calcium magnesium rhodium antimonide Ca$_{2}$MgRh$_{4}$Sb$_{3}$ [P-4m2]
functional: r2SCAN
width of the hyperbolic frequency range: 0.00 eV
average interband ε₂ between 800 and 2500 nm: 33

CaMg$_{2}$Rh intermetallic [Pnma]
functional: r2SCAN
width of the hyperbolic frequency range: 0.00 eV
average interband ε₂ between 800 and 2500 nm: 37

DyZnAl [P63/mmc]
functional: r2SCAN
width of the hyperbolic frequency range: 0.00 eV
average interband ε₂ between 800 and 2500 nm: 20

Nb3V8Sn [P3m1]
functional: r2SCAN
width of the hyperbolic frequency range: 0.00 eV
average interband ε₂ between 800 and 2500 nm: 58

TaNbMo [I4mm]
functional: r2SCAN
width of the hyperbolic frequency range: 0.00 eV
average interband ε₂ between 800 and 2500 nm: 35

tetragonal Co2Si2Tb [I4/mmm]
functional: r2SCAN
width of the hyperbolic frequency range: 0.00 eV
average interband ε₂ between 800 and 2500 nm: 31

YZr intermetallic [Cmcm]
functional: r2SCAN
width of the hyperbolic frequency range: 0.00 eV
average interband ε₂ between 800 and 2500 nm: 29

YCu2Ge2 [I4/mmm]
functional: r2SCAN
width of the hyperbolic frequency range: 0.00 eV
average interband ε₂ between 800 and 2500 nm: 27

Mg$_{5}$Ir$_{6}$Sn intermetallic [Cmmm]
functional: r2SCAN
width of the hyperbolic frequency range: 0.00 eV
average interband ε₂ between 800 and 2500 nm: 9.0

NiPdTe3 [Cmc21]
functional: r2SCAN
width of the hyperbolic frequency range: 0.00 eV
average interband ε₂ between 800 and 2500 nm: 49

Sc2Ni5B4 [C2]
functional: r2SCAN
width of the hyperbolic frequency range: 0.00 eV
average interband ε₂ between 800 and 2500 nm: 35

CaIr2Al2 [P4/mbm]
functional: r2SCAN
width of the hyperbolic frequency range: 0.00 eV
average interband ε₂ between 800 and 2500 nm: 26